Calculated properties

Q: What does DFT-HSE06 give for SrPtZn<sub>2</sub> (space group R-3m, #166)?
A: The E<sub>form</sub> is -0.59 eV/atom.

Q: What does DFT-PBEsol give for ZrCoSi2 (space group R-3m)?
A: The V/N is 14.2 Å^3/atom.

Task: estimate the HSE12 result for CaZrPd<sub>2</sub> (space group P4/mmm, #123) (remark: doubtful).
Answer: electronic density of states near the Fermi level (within about 0.2 eV) 0.440 states/eV per atom and Fermi velocity averaged over the Fermi surface 5.786 10⁵ m/s

Task: estimate the RS-DDH+SOC result for RbCl<sub>2</sub> (space group I4/mmm, #139).
Answer: calculated lowest direct band-gap energy E<sub>dir</sub> 4.776 eV

Task: estimate the PET-MAD-S 1.6 (machine-learned potential) result for Na<sub>5</sub>CuSbAs (space group R3m, #160).
Answer: K<sub>0</sub> 25 GPa

Task: estimate the DD-r2SCANH result for In2STe2 (space group Imm2).
Answer: calculated energy band gap 2.03 eV

Task: estimate the r2SCAN+SOC result for LiZn<sub>2</sub>GaMg (space group I-4m2, #119).
Answer: V/N 18.8 Å^3/atom

Q: What does DFT-HSE06 give for BaSrAsBr (space group R3m, #160)?
A: The calculated lowest direct band-gap energy E<sub>dir</sub> is 2.243 eV.

Q: What does DFT-PBEsol give for Ba<sub>3</sub>Lu<sub>4</sub>O<sub>9</sub> (space group R3, #146) (biaxially strained by -1.2% in the (10-10) plane) (remark: without LO-TO splitting)?
A: The maximum zone-center phonon frequency (no LO-TO splitting) is 685 1/cm.

Q: What does PBEsol+DMFT give for Nb<sub>2</sub>PdSi<sub>2</sub> (space group Immm, #71) ([100] axis strained uniaxially by -1.5%)?
A: The highest long-lived on-site d-electron moment in the paramagnetic (PM) phase is 0.051 μ_B, the largest instantaneous d-electron local moment is 1.734 μ_B and the effective mass enhancement is 1.091.

Task: estimate the DFT (LDA) result for zirconium(IV) telluride (space group R-3m, #166).
Answer: electronic density of states near the Fermi level (within about 0.2 eV) 0.351 states/eV per atom and Fermi velocity averaged over the Fermi surface 5.630 10⁵ m/s

Task: estimate the DFT-r2SCAN result for MgLaPd<sub>2</sub> (space group R-3m, #166).
Answer: E<sub>form</sub> -0.76 eV/atom

Task: estimate the rVV10 result for WTiS<sub>3</sub>Te (space group P3m1, #156).
Answer: electronic density of states near the Fermi level (within about 0.2 eV) 0.468 states/eV per atom, spin polarization near E<sub>F</sub> 24.89 %, Hill shear modulus 25.56 GPa, E<sub>Hill</sub> 65.71 GPa, elastic stiffness coefficient c<sub>11</sub> 159.5 GPa and elastic stiffness coefficient c<sub>12</sub> 44.09 GPa

Task: estimate the PBEsol+DMFT result for NbVN2 (space group Imm2) (+2.4% uniaxial strain along [001], other dimensions held).
Answer: highest long-lived on-site d-electron moment in the paramagnetic (PM) phase 0.079 μ_B, largest instantaneous d-electron local moment 1.672 μ_B and effective mass enhancement 1.206

Q: What does r2SCAN+SOC give for body-centered tetragonal indium metal ((100) biaxial strain, ε<sub>∥</sub> = +3%, ε<sub>⊥</sub> = 0)?
A: The calculated energy band gap is 0.00 eV.
Experiment gives unstrained In (I4/mmm) a band gap of 0 eV (a metal, no gap).

Q: What does r2SCAN+D3(BJ) give for Sn<sub>2</sub>TiSe<sub>4</sub>Te<sub>2</sub> (space group C2/m, #12) (at p = 1.5 GPa)?
A: The V/N is 25.6 Å^3/atom.

Q: What does SCAN+rVV10 give for tetragonal BeAg2Br4 (space group No. 121)?
A: The reciprocal of the direction-averaged inverse hole effective mass is 0.943 m_e.

Task: estimate the r2SCAN+D3(BJ) result for Nb2SSe3 (space group P3m1).
Answer: a 3.428 angstrom, unit cell dimension c 12.47 angstrom, density 5.953 g/cm^3 and avg. NN distance r<sub>NN</sub> 2.555 angstrom

Task: estimate the PET-OMat-S (machine-learned potential) result for Mg<sub>5</sub>CdZn<sub>4</sub>Sn<sub>2</sub> (space group I4/mmm, #139) (biaxially strained by +1.6% in the (001) plane) (remark: without LO-TO splitting).
Answer: maximum zone-center phonon frequency (no LO-TO splitting) 222 1/cm

Task: estimate the DFT-HSE06 result for Cd<sub>3</sub>Mg<sub>3</sub>Se<sub>5</sub>Te (space group P3m1, #156).
Answer: calculated energy band gap 1.80 eV

Task: estimate the DFT-HSE06 result for NaRhTe2 (space group R-3m) (remark: doubtful).
Answer: electron band mass 0.37 m_e

Task: estimate the DFT-HSE06 result for Ti3PtN (space group Pmmm).
Answer: V/N 13.4 Å^3/atom

Q: What does DFT-r2SCAN give for epsilon-Cu<sub>3</sub>Sn (space group Pmmn, #59) ((001) biaxial strain, ε<sub>∥</sub> = +1.6%, ε<sub>⊥</sub> = 0)?
A: The lowest zone-center optical phonon frequency (negative if imaginary) is 90.46 1/cm.

Q: What does DFT-r2SCAN give for Ba<sub>6</sub>SrCa<sub>2</sub>Zn<sub>3</sub> (space group Cmm2, #35) (biaxially strained by +1.5% in the (001) plane) (remark: doubtful)?
A: The E(ε) − E(0) is 2.084 meV per atom.